Calculated properties

Within DFT-PBEsol, the band of the bend of OH bonded to Hf and Si (mixed with the Si-O stretch of OH bonded to Si; one mode per cell) at the reacting site before the step O-Hf(OMe)3* → O-HfH(OMe)2* + H2C=O (earlier: Hf(OMe)4 monomer binds at O-H and loses OMe as MeOH) on (101) surface of α-cristobalite SiO$_{2}$ with 4.9 Q³ silanols/nm² (1.6 nm² cell) (remark: not checked against measurements; rough, from few k-points) is found to have an IR intensity per cell summed over both in-plane directions of 140 km/mol.